- (010)-oriented ordered In0.4Ga0.6As surface in Cm, 4.1 Å film: r2SCAN mean NN distance 2.439 angstrom, z_max − z_min of the slab's atomic positions 2.917 angstrom, smallest interatomic separation 2.392 angstrom
- (001)-oriented Sn2AgLi2 surface in I41/amd, 14.9 Å film: PBE density of states N(E) averaged over approximately EF ± 0.2 eV 0.421 states/eV per atom
- Al5BN4P2 in P3m1, Se on the P site (3-fold site), 1 in 8: LDA unit-cell parameter a 3.152 angstrom, cell length c 16.53 angstrom, avg. dopant–NN distance (3 neighbors) 2.118 angstrom, ΔV/V (per-atom volumes) 0.932 %
- (001)-oriented MoW2Si6 surface in C222, 19.8 Å film: MACE-MPA-0+D3(BJ) (machine-learned potential) surface energy σ 2.59 J/m²